Calculated properties

Formula & Space group & Case & Theory & Remark & Isotropic part of the manganese-55 hyperfine interaction [MHz] & Axial hyperfine constant b(⁵⁵Mn) (A∥ = A$_{iso}$ + 2b) [MHz] \\
\hline
zinc blende SiGe & - & manganese interstitial, an ordered alloy, charge 0, spin 3/2, about C3v symmetry, nucleus: Mn with 4 Si at 2.43 to 2.53 Å and 6 Ge at 2.77 to 2.86 Å, part of the defect and with the most spin & DD-PBE0 on HSE06 geometries & transition-metal guests' couplings missed their lab check; the ground state is unsure; the orbital term is left out, and may be large & -113 & 12.5 \\
wurtzite gallium nitride & #186 & defect pair of an aluminum atom occupying a gallium lattice site and a manganese atom occupying a gallium lattice site, charge +1, spin 3/2, about C1 symmetry, nucleus: Mn with 4 N at 1.87 to 1.93 Å, part of the defect and with the most spin & PBEsol on HSE06 geometries & transition-metal guests' couplings missed their lab check; the orbital term is left out, and may be large & -85.4 & -27.3 \\